Calculated properties

PBEsol+DMFT gives Cr<sub>2</sub>TiTe<sub>2</sub>Se<sub>2</sub> in Cm (under uniaxial strain of -1.5% in the [100] direction) a calculated band gap of 0.00 eV.